formula	case	functional	remark	result
gallium zinc oxide (amorphous, 1 Ga per 1 Zn)	Ga atom (bonded to 4 O; 3.96 Å from the defect) at an O vacancy (charge 0; the missing O was bonded to 2 Ga and 1 Zn; nearest metals Ga at 1.5 Å, Ga at 1.7 Å, Zn at 2.5 Å, Ga at 3.5 Å and Ga at 3.8 Å)	HSE06 on r2SCAN geometries	such values missed their lab check; a learned potential made the glass	quadrupole coupling C_Q of ⁷¹Ga -17.6 MHz
In-Ga-Zn oxide (amorphous, 1:3:2 metal atomic ratio)	Ga atom (bonded to 4 O; 3.05 Å from the defect) at an O vacancy holding one H (charge -1; as H on metal; the missing O was bonded to 2 Ga and 1 Zn; nearest metals Ga at 1.5 Å, Ga at 1.7 Å, Zn at 2.3 Å, Ga at 3.2 Å and Ga at 3.3 Å)	r2SCAN	such values missed their lab check; a learned potential made the glass; metals trap two of the electrons, and in HSE06 such forms are almost never as stable as charge +1	quadrupole coupling C_Q of ⁷¹Ga -20.0 MHz; field-gradient asymmetry η 0.42
indium gallium oxide (amorphous, 1 In per 5 Ga)	Ga atom (bonded to 5 O; 3.79 Å from the defect) at an O vacancy holding one H (charge -1; as H on metal; the missing O was bonded to 1 In and 2 Ga; nearest metals Ga at 1.6 Å, Ga at 2.0 Å, In at 2.2 Å, Ga at 3.3 Å and Ga at 3.3 Å)	HSE06 on r2SCAN geometries	such values missed their lab check; a learned potential made the glass; metals trap two of the electrons, and in HSE06 such forms are almost never as stable as charge +1	quadrupole coupling C_Q of ⁷¹Ga 17.1 MHz
In-Ga-Zn oxide (amorphous, 1:4:1 metal atomic ratio)	Ga atom (bonded to 4 O; 2.40 Å from the defect) at an O vacancy holding two H (charge 0; as two H on metals; the missing O was bonded to 1 In, 1 Ga and 1 Zn; nearest metals Ga at 1.7 Å, Zn at 2.1 Å, In at 2.3 Å, Ga at 3.3 Å and Ga at 3.7 Å)	LAK on r2SCAN geometries	such values missed their lab check; a learned potential made the glass	quadrupole coupling C_Q of ⁷¹Ga 11.6 MHz